First-principles data

| crystal | space group | case | method | computed band gap [eV] | experiment |
|---|---|---|---|---|---|
| Al2AsSbO8 | Cmmm | - | DFT (LDA) | 1.82 | - |
| AgO2Y | P63/mmc | at 4 GPa | DFT-PBEsol | 2.65 | - |
| Fr2K2OBrCl | I4mm | - | DD-r2SCANH | 3.86 | - |
| PdPtScZn | F-43m | - | DFT-HSE06 | 0.00 | - |
| ω-niobium | P6/mmm | -1.5% uniaxial strain along [1-100] | rMS-RPBEl | 0.00 | unstrained Nb (Im-3m): band gap 0 eV (a metal, no gap) |
| C4HfSi3 | P-4m2 | - | DD-RSH-CAM | 1.52 | - |
| RbMg4Sb3 | P4/mmm | - | DFT-HSE06 | 1.34 | - |
| AsCdRb | P4/nmm | on the lattice of KCdAs | r2SCANh | 1.20 | - |
| stannite-type Cu2GeHgS4 | - | - | DFT-HSE06 | 1.09 | Cu2GeHgS4 (high-temperature orthorhombic, Pmn21): band gap 1.6 eV |
| orthorhombic ZnSiN2 | Pna21 | +1% biaxial strain in the (001) plane | DFT-PBEsol | 3.23 | - |
| Al2Ca2In | Immm | - | r2SCAN+SOC | 0.00 | - |
| AuCd5 | P-62m | on the lattice of AuAg5 | HISS | 0.00 | - |